Calculations on a two-dimensional crystal of ordered InSe<sub>0.5</sub>S<sub>0.5</sub> (R3m) (2-layer) with PBE+D3(BJ) (remark: doubtful) yield an ionization potential of 6.02 eV. Calculations on rhombohedral LaGaO3 (R-3c) with PBE yield an a-axis lattice constant of 5.600 Å, a c lattice constant of 13.46 Å, a mass density of 6.992 g/cm3, a mean distance to the closest neighbouring atom of 2.087 Å and a mean separation ⟨d⟩ between lanthanum and its 3 closest neighbors of 2.408 Å. As measured, it has a = 5.543, c = 13.437 Å (trigonal). As measured, LaGaO3 (perovskite, Pnma) has a density of 7.208 g/cm³ (from unit-cell volume). Calculations on Ga<sub>3</sub>N<sub>2</sub>As(100) surface (I-4m2) (d<sub>slab</sub> = 7.0 Å) with PBE yield a DOS within ~0.2 eV of E<sub>F</sub> of 0.091 states/eV per atom. Calculations on a two-dimensional crystal of NbWS<sub>3</sub>Se (Cm) (1-layer) with PBE+D3(BJ) yield a mean distance to the closest neighbouring atom of 2.441 Å, a thickness t measured between outermost atomic centres of 3.290 Å, an a-axis lattice constant of 3.276 Å and a lattice parameter b of 5.676 Å. Calculations on SnSi<sub>5</sub>Ge<sub>6</sub> (Pm) with LDA yield a computed gap between the highest occupied and lowest unoccupied levels of 0.148 eV. With r2SCAN+D3(BJ), we obtain for a two-dimensional crystal of TiPt<sub>2</sub>S<sub>2</sub>Se<sub>4</sub> (Cm) (2-layer) (remark: doubtful) an ionization potential of 5.81 eV. With LAK, we obtain for a two-dimensional crystal of FePS<sub>3</sub> a total magnetic moment per atom of 0.80 μB/atom. With PBEsol, we obtain for CuPt-ordered In<sub>0.5</sub>Al<sub>0.5</sub>P(11-20) surface (R3m) (d<sub>slab</sub> = 8.0 Å) an E<sub>vac</sub> − E<sub>CBM</sub> of 4.18 eV. Calculations on N substituting for C (N<sub>C</sub>) (site 2 of 2) in ordered Sn<sub>1.5</sub>Ge<sub>0.5</sub>C (P3m1) (12.5% N doping) with PBE yield a DOS within ~0.4 eV of E<sub>F</sub> of 0.225 states/eV per atom. With LAK, we obtain for W<sub>2</sub>MoGe<sub>6</sub> (C222) (remark: doubtful: it includes the strain energy of another functional's geometry) a heat of formation of 0.24 eV per atom. With PBEsol, we obtain for tetragonal LaVO<sub>4</sub>(110) surface (I4<sub>1</sub>/amd) (d<sub>slab</sub> = 10.5 Å) an ionization potential of 7.20 eV. With HSE06@PBE, we obtain for anti-CdCl2-type Cs<sub>2</sub>O(11-20) surface (d<sub>slab</sub> = 10.3 Å) an ionization potential of 3.31 eV. With PBE, we obtain for SnPbGeSi (Pmm2) a computed energy band gap of 0.00 eV. Calculations on γ-CuBr(110) surface (d<sub>slab</sub> = 15.8 Å) with PBEsol (remark: doubtful: the cells may differ in a second way, such as a distortion that only some of them made, so their differences needn't come from the stated change) yield an E<sub>vac</sub> − E<sub>CBM</sub> of 4.24 eV. With PBE, we obtain for Hg<sub>2</sub>Zn<sub>2</sub>S<sub>3</sub>Se(11-20) surface (P3m1) (d<sub>slab</sub> = 8.2 Å) a specific surface energy of 0.17 J m-2. With r2SCAN, we obtain for In2Ga2AlAs5 (R3m) (remark: doubtful: it includes the strain energy of another functional's geometry) a heat of formation of -0.43 eV per atom. With PBE, we obtain for Co substituting for Os (Co<sub>Os</sub>) in B2 ZrOs (12.5% Co doping) (remark: doubtful) a DOS within ~0.4 eV of E<sub>F</sub> of 0.318 states/eV per atom. Calculations on rutile VO<sub>2</sub>(100) surface (P4<sub>2</sub>/mnm) (d<sub>slab</sub> = 6.8 Å) with r2SCAN (remark: doubtful: it includes the strain energy of another functional's geometry) yield a specific surface energy of 0.84 J m-2. Calculations on a two-dimensional crystal of VSe<sub>2</sub> (P-3m1) (2-layer) with PBE+D3(BJ) (remark: not the ground state) yield a mean distance to the closest neighbouring atom of 2.470 Å, a thickness t measured between outermost atomic centres of 9.176 Å and an average layer-to-layer distance of 6.002 Å. With PET-OMat-S (machine-learned potential), we obtain for BaMg<sub>2</sub>Tl (Fm-3m) a v<sub>L</sub> (polycrystal) of 2.451 km/s, a S-wave velocity of the polycrystalline material of 1.200 km/s and a Debye temperature from elastic constants of 129.1 K. Calculations on fcc Ni(001) surface (d<sub>slab</sub> = 3.5 Å) with vdW-DF-cx yield a DOS within ~0.2 eV of E<sub>F</sub> of 1.804 states/eV per atom, a spin polarisation of the electronic states near the Fermi level of -78.64 % and a largest local magnetic moment (spin contribution) of 0.716 μ_B. Calculations on WMo<sub>2</sub> (P-3m1) with PBEsol yield a DOS within ~0.4 eV of E<sub>F</sub> of 0.583 states/eV per atom. With r2SCAN+D3(BJ), we obtain for In<sub>6</sub>As<sub>4</sub>SbP (Cm) (remark: doubtful: it includes the strain energy of another functional's geometry) a heat of formation of -0.31 eV per atom. Calculations on a two-dimensional crystal of ordered InTe<sub>0.5</sub>Se<sub>0.5</sub> (R3m) (1-layer) with PBEsol+D3(BJ) (remark: doubtful) yield an E<sub>vac</sub> − E<sub>CBM</sub> of 4.21 eV.